AcTeBr (No. 62); r2SCAN with spin–orbit coupling; valence-band spin splitting Δ_v: 0.00 meV; spin-splitting parameter α of the valence band: 0.00 eV Å; SOC-induced conduction-band spin splitting: 0.00 meV; CB spin-splitting coefficient α: 0.00 eV Å
lutetium disilicate (No. 96); r2SCAN with spin–orbit coupling; valence-band spin splitting Δ_v: 25 meV; spin-splitting parameter α of the valence band: 0.16 eV Å; SOC-induced conduction-band spin splitting: 0.00 meV
Tl₂HgCl₂ (No. 63); r2SCAN with spin–orbit coupling; valence-band spin splitting Δ_v: 0.00 meV; spin-splitting parameter α of the valence band: 0.00 eV Å; SOC-induced conduction-band spin splitting: 0.00 meV; CB spin-splitting coefficient α: 0.00 eV Å
RbK₂PaF₈ (No. 119); r2SCAN with spin–orbit coupling; valence-band spin splitting Δ_v: 0.00 meV; SOC-induced conduction-band spin splitting: 0.00 meV